PBEsol+SOC predicts that OsMn3Y2Si4 (P-4m2, #115) has a total magnetic moment per atom of 0.59 Bohr magnetons per atom.

TM gives Al2SSe2 (I41md) (at 4 GPa) a volume of 23.4 Å3/atom.

PET-OMat-S (machine-learned potential) predicts that CoIrLu2 (P4/mmm, #123) has a G_Hill of 56.98 GPa, a polycrystalline Young's modulus (Hill) of 147.9 GPa, an elastic stiffness coefficient c11 of 195.9 GPa, an elastic stiffness coefficient c12 of 83.11 GPa, an elastic stiffness coefficient c13 of 83.88 GPa and an elastic stiffness coefficient c33 of 205.0 GPa.

N12 predicts that FePt2Ag (P4/mmm) has a volume of 14.7 Å3/atom.

LDA gives Sc2SnSe2Te2 (C2, #5) (C2 ordering) a hole effective mass (harmonic mean over directions) of 0.325 m₀.

HSE06 gives KMnF3 (I4/mcm) (-1.5% uniaxial strain along [001]) (remark: not the ground state) a total magnetic moment per atom of 1.00 Bohr magnetons per atom.

r²SCAN+D3(BJ) gives W2NbS3Te3 (Cm, #8) (-1.2% equibiaxial strain in (100)) a first-shell S bond distance (max.) of 2.437 Å and a lattice strain perpendicular to the (100) planes of 1.062 %.

r²SCAN+rVV10 gives SnSc6GeTe4 (C2/m, #12) an electronic DOS in a window of about ±0.4 eV centered on the Fermi energy of 0.459 states/eV per atom.

GGA-PBEsol predicts that Au2Hf (I4/mmm, #139) (under 3 GPa pressure) has an electronic DOS in a window of about ±0.2 eV centered on the Fermi energy of 0.471 states/eV per atom and a ⟨v_F⟩ of 2.992 10⁵ m/s.

PBEsol+U gives cubic MoBaO3 a VRH Poisson's ratio of 0.291, an aggregate compressional wave velocity V_P of 6.711 km/s, an aggregate shear-wave velocity V_S of 3.642 km/s and an elastic Debye temperature θ_D of 516.0 K.

GGA-PBEsol predicts that BiPd9Fe2 (I4/mmm, #139) (ordered I4/mmm structure with 67% unlike-atom pairs) (remark: not the ground state) has an electronic DOS in a window of about ±0.4 eV centered on the Fermi energy of 0.907 states/eV per atom, a spin polarisation near the Fermi level of -46.44 %, a G_Hill of 59.84 GPa, a polycrystalline Young's modulus (Hill) of 161.8 GPa, a highest phonon frequency at q = 0 for the cell used in the calculation of 240.2 cm-1 and a largest local spin magnetic moment μ_spin of 3.393 Bohr magnetons.

r²SCANh predicts that Pb2SnTeO4Br2 (Amm2, #38) (-2.4% equibiaxial strain in (100)) has a calculated energy gap of 2.23 eV.

r²SCAN+D3(BJ) gives C30H15IN9 (P1) (at 3 GPa) (remark: doubtful: the cell isn't fully relaxed) a largest local spin magnetic moment μ_spin of 0.084 Bohr magnetons.

GGA-PBEsol predicts that CoTi (Pm-3m, #221) (-3.6% strain along the [111] axis, no transverse cell relaxation) has an electronic DOS in a window of about ±0.2 eV centered on the Fermi energy of 1.194 states/eV per atom, a ⟨v_F⟩ of 3.289 10⁵ m/s, a spin polarisation near the Fermi level of 3.40 %, a magnetocrystalline anisotropy per atom (positive favours an easy axis over an easy plane) of 0.001 meV per atom, a K_MCA (> 0 for an easy axis) of 0.016 MJ/m³ and an atomic orbital magnetic moment (most magnetic element) of 0.021 Bohr magnetons.

GGA-PBEsol predicts that Sn4Ir3 (C2/m, #12) (-3.6% strain along the [100] axis, no transverse cell relaxation) has an average distance from each atom to its closest neighbor of 2.632 Å, a shortest Sn–neighbor distance in the first coordination shell of 2.583 Å and a first-shell Sn bond distance (max.) of 2.919 Å.

GAM gives KBa2O6I (R-3) a heat of formation of -1.58 eV atom⁻¹.